Computed values

HSE06 run on Sn2SiSe4 [P21/c] finished: calculated least direct gap = 1.85 eV, calculated band gap with spin-orbit coupling = 1.78 eV, calculated least direct gap with spin-orbit coupling = 1.82 eV